DFT results

3R-Ta2CS2
functional: vdW-DF3-opt2
enthalpy of formation: -1.08 eV atom⁻¹

rhombohedral ZnBi2ZrO6 (R3)
functional: r2SCAN meta-GGA
enthalpy of formation: -2.02 eV atom⁻¹